C5FeO5 in C2/c, No. 15, (001) biaxial strain, ε = -2% by HISS => CBM effective mass 3.43 mₑ